DFT results

TaTi (Cmmm, orthorhombic) (uniaxial [100] strain of +1.2%) was studied in CHGNet 0.3.0 (machine-learned potential), where its energy difference ΔE with respect to the unstrained lattice equals 0.252 meV/atom and its uniaxial stress (+ tensile, − compressive) equals 0.380 GPa. cubic AlLaO$_3$ (biaxially strained by +1.6% in the (001) plane, cell otherwise fixed) was studied in LDA, where its energy difference ΔE with respect to the unstrained lattice equals 8.239 meV/atom and its average in-plane stress (σ$_{xx}$ + σ$_{yy}$)/2 (tensile > 0) equals 7.735 GPa. Cd$_2$SeTe$_2$Zn (P3m1, trigonal) (biaxially strained by +1.6% in the (10$\bar{1}$0) plane, cell otherwise fixed) was studied in PBEsol, where its energy difference ΔE with respect to the unstrained lattice equals 4.410 meV/atom and its average in-plane stress (σ$_{xx}$ + σ$_{yy}$)/2 (tensile > 0) equals 1.588 GPa. A sheet of WMo3SSe7 (-1% biaxial strain in its plane) was studied in Stillinger-Weber (force field), where its energy difference ΔE with respect to the unstrained lattice equals 2.752 meV/atom and its avg. in-plane σ$_{2D}$ (tension > 0) equals -1.445 N/m. ordered Ge$_{0.4}$Si$_{0.6}$C (P3m1, trigonal) (biaxially strained by -3% in the (0001) plane) was studied in PBE, where its energy difference ΔE with respect to the unstrained lattice equals 36.24 meV/atom and its average in-plane stress (σ$_{xx}$ + σ$_{yy}$)/2 (tensile > 0) equals -18.18 GPa. Within PET-OMAD-S (machine-learned potential), ordered Sc$_{0.8}$In$_{0.2}$N (R$\bar{3}$m, rhombohedral) (uniaxial [11$\bar{2}$0] strain of +0.5%) is found to have an energy difference ΔE with respect to the unstrained lattice of 0.315 meV/atom and a uniaxial stress (+ tensile, − compressive) of 1.755 GPa. Within PET-OMat-S (machine-learned potential), Te$_8$WZr (P422, tetragonal) (uniaxial [110] strain of +1.6%) is found to have an energy difference ΔE with respect to the unstrained lattice of 1.101 meV/atom and a uniaxial stress (+ tensile, − compressive) of 0.703 GPa. Within PET-OMAD-S (machine-learned potential), VW4N5 (P-6m2) (-2.25% biaxial strain in the (0001) plane) is found to have an energy difference ΔE with respect to the unstrained lattice of 18.46 meV/atom and an average in-plane stress (σ$_{xx}$ + σ$_{yy}$)/2 (tensile > 0) of -14.00 GPa. Within PBE, Cu$_2$Zn (I4/mmm, tetragonal) (biaxially strained by +1% in the (001) plane) (remark: doubtful) is found to have an energy difference ΔE with respect to the unstrained lattice of 0.221 meV/atom. CGe$_3$ (C2/m, monoclinic) (biaxially strained by +2% in the (010) plane) was studied in SevenNet-0 (machine-learned potential), where its energy difference ΔE with respect to the unstrained lattice equals 2.749 meV/atom and its average in-plane stress (σ$_{xx}$ + σ$_{yy}$)/2 (tensile > 0) equals 1.196 GPa. Within rSCAN, ordered In$_{0.5}$Al$_{0.5}$Bi (P$\bar{4}$m2, tetragonal) (biaxially strained by +2.4% in the (001) plane, cell otherwise fixed) is found to have an energy difference ΔE with respect to the unstrained lattice of 10.37 meV/atom and an average in-plane stress (σ$_{xx}$ + σ$_{yy}$)/2 (tensile > 0) of 1.865 GPa. ordered TiGe$_{0.25}$Si$_{1.75}$ (C2, monoclinic) (shear strain of +3.6% between the [001] and [010] directions) was studied in SevenNet-0 (machine-learned potential), where its energy difference ΔE with respect to the unstrained lattice equals 2.564 meV/atom and its shear stress τ equals 1.562 GPa.